SrCaPd2Al6 (space group Amm2) by DFT (PBEsol) => D(E) averaged from about 0.2 eV below to about 0.2 eV above EF 0.429 states/eV per atom
TiRuO3 (space group R-3m) by DFT (PBEsol) => formation energy from the elements -0.95 eV atom⁻¹